Sb at the Cu/TiN coincidence phase boundary with (111) planes facing each other and N-terminated TiN, optimal segregation site, A = 0.66 nm² per solute, coincidence lattice of 4:3 surface meshes, azimuthal rotation 30°, TiN strained by -2.4% and -2.4%
functional: DFT (r2SCAN)
remark: an idealized interface, with no sites tried inside the TiN
nearest Cu neighbour distance from the Sb solute: 2.53 Å
atoms-in-molecules (AIM) charge of the Sb solute atom: 0.11 e
atomic volume of the Sb solute (Voronoi): 12.6 Å^3